DFT results

Crystal  Symmetry  Case  Functional  Result  experimental value
rhodium(III) phosphate  Cmcm  -  r2SCAN  electronic dielectric constant used for the polaron calculation 4.87; static dielectric constant used in the polaron calculation 7.7  -
NbMo₂Tc₃ (11-21) surface  P-3m1  -  r2SCAN+rVV10  specific surface energy 3.30 J/m^2  -
Mg₁₃GaO₁₂  P4/nmm  without spin polarization  r2SCAN  heat of formation -2.71 eV per atom  -
Cs₂CdGeTe₄ (201) surface  I-42m  -  r2SCAN+rVV10  specific surface energy 0.34 J/m^2  -
alpha-aluminum oxide  R-3c  -  r2SCAN, quasi-harmonic to first order  r²SCAN orientation-averaged coefficient of linear thermal expansion at 300 K 5.6 ×10⁻⁶ K⁻¹; linear thermal expansivity α averaged from 300 K to 1000 K using the r2SCAN meta-GGA 7.7 ×10⁻⁶ K⁻¹; Grüneisen γ (300 K, r²SCAN) 1.36; (∂P/∂T)_V at 300 K (r2SCAN) 4.18 MPa/K  linear thermal expansion coefficient = 8.3 10⁻⁶/K (α, 298 to 1273 K), Grüneisen parameter = 1.274 (α-Al2O3 (trigonal), single crystal, 300 K, from Hill average bulk modulus, resonance)
Ge₃Si₃As  Pnma  -  r2SCAN  heat of formation 0.11 eV per atom  -
PbPtS₃  Pnma  temperature: 300  r2SCAN+rVV10  LTC in the direction of easiest heat flow at 300 K from the phonon Boltzmann equation at the r2SCAN level 8.24 W/m·K; direction-averaged phonon thermal conductivity of the isotopically pure crystal at 300 K from the Boltzmann transport equation with r2SCAN 3.80 W/m·K; r2SCAN BTE 4ph share of heat-carrying phonon scattering at T = 300 K 11.0 %; r2SCAN BTE mean free path Λ50 at 50% thermal conductivity accumulation at 300 K 16.8 nm; κ_lat along the a axis at 300 K from the phonon Boltzmann equation in r2SCAN 1.76 W/m·K; BTE-calculated b-direction phonon thermal conductivity κph at 300 K in r2SCAN 8.24 W/m·K  -
KBeAlAs₂ (001) surface  I-4m2  -  r2SCAN+rVV10  ionisation energy 1.83 eV  -